{"formula": "strontium manganese cobalt arsenide SrMnCoAs2", "sg": "I-4m2, tetragonal", "xc": "r2SCAN", "NN Co–As separation [Å]": 2.46, "NN Mn–As separation [Å]": 2.46, "NN Sr–As separation [Å]": 3.33}
{"formula": "francium sodium lead fluoride Fr2NaPbF6", "sg": "Fm-3m, cubic", "xc": "r2SCAN shifted to the HSE06 gap", "long-wavelength refractive index": 1.75, "high-frequency dielectric constant": 3.06, "refractive index at a wavelength of 589 nm": 1.53, "optical absorption edge at 1 μm⁻¹ (direct transitions only) [eV]": 1.52, "calculated onset energy in excess of the band gap E_g [eV]": 0.27, "optical absorption edge at 10 μm⁻¹ (direct transitions only) [eV]": 1.52}
{"formula": "cesium magnesium chromium chloride CsMgCrCl6", "sg": "P312, trigonal", "xc": "r2SCAN+U+rVV10", "avg. Bader vol. (Cs) [Å^3]": 38.4, "avg. Bader vol. (Mg) [Å^3]": 5.4, "avg. Bader vol. (Cr) [Å^3]": 9.1, "avg. Bader vol. (Cl) [Å^3]": 30.8}
{"formula": "barium platinum arsenide BaPtAs", "sg": "P213, cubic", "xc": "r2SCAN+rVV10", "avg. Bader vol. (Ba) [Å^3]": 26.5, "avg. Bader vol. (Pt) [Å^3]": 27.3, "avg. Bader vol. (As) [Å^3]": 22.3}
{"formula": "strontium palladium oxide Sr2PdO3", "sg": "Immm, orthorhombic", "xc": "r2SCAN", "bulk modulus divided by modulus of rigidity": 1.74, "longitudinal wave velocity [km s⁻¹]": 5.66, "shear sound velocity [km s⁻¹]": 3.23, "mean acoustic wave velocity [km s⁻¹]": 3.59, "θ_Debye [K]": 432, "κ_ph,min [W m-1 K-1]": 1.1}
{"formula": "La2AlCrO6", "sg": "C2/m", "xc": "r2SCAN+U", "effective electron mass in the b direction [m_0]": 0.76, "effective mass of electrons at an angle of 9° to the normal of the ab plane [m_0]": 0.93, "effective mass of electrons at an angle of 9° to the crystallographic a axis [m_0]": 1.2}
{"formula": "copper arsenide Cu3As", "sg": "Pm-3m, cubic", "xc": "r2SCAN", "NN Cu–As separation [Å]": 2.62, "first-neighbor distance r(Cu–Cu) [Å]": 2.62}
{"formula": "Ti6AlSb", "sg": "Amm2", "xc": "r2SCAN", "mean atomic volume [Å3/atom]": 17}